Simulation summary

HSE06 gives a neutral O vacancy in Sc4InBiO in P21/m (28-atom cell) a density of electronic states g(E) within roughly 0.4 eV on either side of the Fermi level of 0.701 states/eV per atom.

r2SCAN-L gives V2RhC in P6_3/mmc, no. 194 a density of electronic states g(E) within roughly 0.4 eV on either side of the Fermi level of 0.773 states/eV per atom.

r2SCAN gives a neutral vacancy on the lutetium sublattice (V_Lu) in LuFe2 in P6_3/mmc, no. 194 (36-atom supercell) a density of electronic states g(E) within roughly 0.4 eV on either side of the Fermi level of 0.813 states/eV per atom, a spin polarisation in the vicinity of the Fermi level of -48.94 %, a net spin magnetic moment per cell of 46.03 μ_B and a largest on-site spin moment of 2.351 μ_B.

PBEsol predicts that Au substituting for Ag (site 2 of 5) in Ag5CuSn2 in Fmm2 (1 in 20) has a density of electronic states g(E) within roughly 0.4 eV on either side of the Fermi level of 0.270 states/eV per atom.

PBEsol gives In4BN2As3 in Cm a density of electronic states g(E) within roughly 0.4 eV on either side of the Fermi level of 0.170 states/eV per atom.

r2SCAN gives Sr4Pd8InGa3 in Fmm2, no. 42 a density of electronic states g(E) within roughly 0.4 eV on either side of the Fermi level of 0.341 states/eV per atom and an excess enthalpy over a mechanical mixture of Pmmn SrPd2In and Pmmn SrPd2Ga of 3.365 meV atom⁻¹.

HISS gives a neutral vacancy on the silver sublattice (V_Ag) in AgCu2SbTe4 in I-42m, no. 121 (40-atom supercell) a density of electronic states g(E) within roughly 0.4 eV on either side of the Fermi level of 0.240 states/eV per atom.

r2SCAN gives a neutral hafnium-on-zirconium antisite defect (Hf_Zr) in Hf3ZrP4 in P3m1, no. 156 (32-atom supercell) a density of electronic states g(E) within roughly 0.4 eV on either side of the Fermi level of 0.265 states/eV per atom.

HSE06 predicts that a neutral N-on-Ga antisite (site 1 of 6) in Ga6N5Sb in Pm (24-atom cell) has a density of electronic states g(E) within roughly 0.4 eV on either side of the Fermi level of 0.057 states/eV per atom.

PBEsol gives Nb2Au in Fmmm a density of electronic states g(E) within roughly 0.4 eV on either side of the Fermi level of 0.646 states/eV per atom, a G_VRH of 59.81 GPa, a polycrystalline Young's modulus (Hill) of 162.6 GPa, a Poisson's ratio (Voigt–Reuss–Hill average) of 0.359, a polycrystalline longitudinal elastic wave velocity vl of 4.697 km/s and an isotropic aggregate VS of 2.200 km/s.

HSE12s predicts that a lead atom occupying a gallium lattice site (Pb_Ga) (next to 12 Ga) in HfGa7 in Fm-3m, no. 225 (sublattice concentration 1/28) has a density of electronic states g(E) within roughly 0.4 eV on either side of the Fermi level of 0.400 states/eV per atom.

HSE06 predicts that a neutral vacancy on the germanium sublattice (V_Ge) (next to 1 Ge, 2 Rh and 2 Ru) in La2Ru3RhGe4 in P-4m2, no. 115 (30-atom supercell) has a density of electronic states g(E) within roughly 0.4 eV on either side of the Fermi level of 0.396 states/eV per atom.

vdW-DF3-opt1 gives a molybdenum atom occupying a niobium lattice site (Mo_Nb) in HfNb2C3 in P-3m1, no. 164 (sublattice concentration 1/8) a density of electronic states g(E) within roughly 0.4 eV on either side of the Fermi level of 0.307 states/eV per atom.

HSEsol gives In5Te6 in C2/m, no. 12 a density of electronic states g(E) within roughly 0.4 eV on either side of the Fermi level of 0.234 states/eV per atom.

r2SCAN-L predicts that Y2Pt5Si2 in P4/mmm, no. 123 has a density of electronic states g(E) within roughly 0.4 eV on either side of the Fermi level of 0.390 states/eV per atom.

r2SCAN predicts that an iridium atom occupying a ruthenium lattice site (Ir_Ru) in La5Ru2 in P-1, no. 2 (sublattice concentration 1/8) has a density of electronic states g(E) within roughly 0.4 eV on either side of the Fermi level of 0.922 states/eV per atom.

OFR2 predicts that a tantalum atom occupying a titanium lattice site (Ta_Ti) in TiCoPtAl in I-4m2, no. 119 (sublattice concentration 1/8) (remark: doubtful: the average over energy may be far from the value at the Fermi level itself, and can even change the other way) has a density of electronic states g(E) within roughly 0.4 eV on either side of the Fermi level of 0.709 states/eV per atom.

PBEsol gives a neutral vacancy on the titanium sublattice (v_Ti) (site 2 of 2) in Ti4VCrN6 in C2/m, no. 12 (24-atom supercell) (remark: doubtful) a density of electronic states g(E) within roughly 0.4 eV on either side of the Fermi level of 0.414 states/eV per atom, a spin polarisation in the vicinity of the Fermi level of 1.13 %, a net spin magnetic moment per cell of 2.213 μ_B and a largest on-site spin moment of 1.689 μ_B.

LDA gives Pd2ZnIn in Fm-3m, no. 225 a density of electronic states g(E) within roughly 0.4 eV on either side of the Fermi level of 0.357 states/eV per atom.

SOGGA11 predicts that PtNi2Te3Se2S in P1, no. 1 has a density of electronic states g(E) within roughly 0.4 eV on either side of the Fermi level of 0.485 states/eV per atom.

r2SCAN gives a copper atom occupying a cobalt lattice site (Cu_Co) (12-fold site) in Co21B6Sn2 in Fm-3m, no. 225 (sublattice concentration 1/21) a density of electronic states g(E) within roughly 0.4 eV on either side of the Fermi level of 0.887 states/eV per atom, a spin polarisation in the vicinity of the Fermi level of -53.19 %, a net spin magnetic moment per cell of 22.85 μ_B and a largest on-site spin moment of 1.592 μ_B.

HSE06 predicts that Sr3BiS4 in I4/mmm, no. 139 has a density of electronic states g(E) within roughly 0.4 eV on either side of the Fermi level of 0.124 states/eV per atom.

r2SCAN predicts that Ca2AuZn4Si3 in P-4m2, no. 115 has a density of electronic states g(E) within roughly 0.4 eV on either side of the Fermi level of 0.239 states/eV per atom.

rev-vdW-DF2 gives a neutral tungsten self-interstitial (W_i) in Cs2WClBr5 in I4mm, no. 107 (36-atom supercell) a density of electronic states g(E) within roughly 0.4 eV on either side of the Fermi level of 0.750 states/eV per atom.